Simulation summary

crystal, space group, system, method, volume [Å³/atom]
Y6Mg2N, Fm-3m, -2.4% biaxial strain in the (001) plane, MACE-MPA-0 (machine-learned potential), 26.2
Hg3MnSe4, P-43m, spins alternating (111) planes, r²SCAN, 28.5
RhTl2F6, Fm-3m, -3% uniaxial strain along [110], PET-OMat-S (machine-learned potential), 18.4
Hg8NbMn3, P3m1, at 10 GPa, MACE-MPA-0 (machine-learned potential), 19.9
TcCaF6, R-3, -, PET-MAD-S 1.6 (machine-learned potential), 18.3
TiIn2AlO6, R3, -2% biaxial strain in the (0001) plane, r²SCAN, 10.7
CdPbSTe, R3m, +3% biaxial strain in the (0001) plane, GGA-PBEsol, 26.9
GaIn3PAs3, Cm, -1% biaxial strain in the (001) plane, BEEF-vdW, 27.4